r²SCAN run on Ba2EuReO6 [Fm-3m] finished: calculated bandgap = 0.00 eV